Calculated properties

Ru2AuAl3 (P4/mmm); DFT-r2SCAN; V/N 14 A^3/atom